With DFT-PBEsol, we obtain for Be2TeO (space group Cm) an orientationally averaged effective hole mass (harmonic average) of 0.587 m0, an isotropic shear modulus μ (Hill approximation) of 26.32 GPa, a Young's modulus (Voigt–Reuss–Hill average) of 67.63 GPa, a maximum zone-centre phonon frequency ω_max of the modelled cell of 1004 cm^-1, a polycrystalline Poisson's ratio ν (Hill average) of 0.285 and a v_L (polycrystal) of 4.614 km s⁻¹.

Calculations on Ca4N2HI (space group R-3m) with HLE16 (remark: doubtful) yield an orientationally averaged effective hole mass (harmonic average) of 1.544 m0.

Calculations on CsAlSe2 (space group C2/c) with mTASK yield an orientationally averaged effective hole mass (harmonic average) of 1.744 m0.

Calculations on Ba3Lu4O9 (space group R32) with DFT (r2SCAN) yield an orientationally averaged effective hole mass (harmonic average) of 1.048 m0.

Calculations on Na2InSbIBr5 (space group P1) with DFT-PBEsol yield an orientationally averaged effective hole mass (harmonic average) of 0.411 m0, an isotropic shear modulus μ (Hill approximation) of 4.92 GPa, a Young's modulus (Voigt–Reuss–Hill average) of 13.41 GPa, a maximum zone-centre phonon frequency ω_max of the modelled cell of 163.4 cm^-1, a ΔE_mix vs. R3 Na2InSbI6 and R3 Na2InSbBr6 of 4.753 meV per atom and a polycrystalline Poisson's ratio ν (Hill average) of 0.361.

With WC, we obtain for K2LiSb (space group R3m) an orientationally averaged effective hole mass (harmonic average) of 0.335 m0.

Calculations on Pb3ZnS3Te (space group Pm) with rMS-RPBEl (remark: doubtful) yield an orientationally averaged effective hole mass (harmonic average) of 1.199 m0.

With AM05, we obtain for GaAl2BN4 (space group I-4) an orientationally averaged effective hole mass (harmonic average) of 0.622 m0.

With DFT (r2SCAN), we obtain for Al3GaSiO8 (space group Cm) (remark: doubtful) an orientationally averaged effective hole mass (harmonic average) of 4.992 m0.

With PBEsol+D3(BJ)-ATM, we obtain for GaAlBN3 (space group Imm2) an orientationally averaged effective hole mass (harmonic average) of 0.627 m0, an isotropic shear modulus μ (Hill approximation) of 146.0 GPa, a Young's modulus (Voigt–Reuss–Hill average) of 365.2 GPa, a polycrystalline Poisson's ratio ν (Hill average) of 0.250 and a Vickers hardness (empirical model) of 22.05 GPa.

With r²SCAN+rVV10, we obtain for GeSn2S2Se4 (space group P3m1) (remark: doubtful: the gap is so narrow that the bands may be inverted) an orientationally averaged effective hole mass (harmonic average) of 0.555 m0.

Calculations on Cu2GaAlTe4 (space group I-4) with DFT (LDA) yield an orientationally averaged effective hole mass (harmonic average) of 0.175 m0.

Calculations on Sc4InAlN6 (space group Amm2) with DFT (r2SCAN) (remark: doubtful) yield an orientationally averaged effective hole mass (harmonic average) of 0.588 m0.

With DFT-PBEsol, we obtain for CdZn3O4 (space group R-3m) (remark: doubtful: the gap is so narrow that the bands may be inverted) an orientationally averaged effective hole mass (harmonic average) of 0.740 m0.

Calculations on NaK2F3 (space group I4/mmm) with hybrid DFT (HSE06) (remark: doubtful) yield an orientationally averaged effective hole mass (harmonic average) of 4.002 m0.

Calculations on BaMoO4 (space group I41/amd) with DFT-PBEsol (remark: doubtful) yield an orientationally averaged effective hole mass (harmonic average) of 2.551 m0.

Calculations on Cs2ThBr5I (space group I4mm) with DFT-PBEsol yield an orientationally averaged effective hole mass (harmonic average) of 1.046 m0.

Calculations on CaZnO2 (space group P3121) with vdW-DF-cx (remark: doubtful) yield an orientationally averaged effective hole mass (harmonic average) of 3.528 m0.

With DFT-PBEsol, we obtain for Mg2Cd3STe4 (space group R3m) an orientationally averaged effective hole mass (harmonic average) of 0.259 m0.

With DFT-PBEsol, we obtain for Cs4Mg2Cd2AsP3 (space group Fmm2) (remark: doubtful) an orientationally averaged effective hole mass (harmonic average) of 0.561 m0.

With AM05, we obtain for RbCsAg4P2 (space group I-4m2) an orientationally averaged effective hole mass (harmonic average) of 0.386 m0.

With DFT (r2SCAN), we obtain for BaCu2HfSe4 (space group I222) an orientationally averaged effective hole mass (harmonic average) of 0.583 m0.

With DFT (r2SCAN), we obtain for CuAu-ordered CuInS2 (space group P-4m2) an orientationally averaged effective hole mass (harmonic average) of 0.224 m0. As measured, CuInS2 (roquesite, I-42d) has a hole mass of 1.3 m_e (Hall effect).

Calculations on Sc2InAlN4 (space group R-3m) with DFT (r2SCAN) yield an orientationally averaged effective hole mass (harmonic average) of 0.647 m0.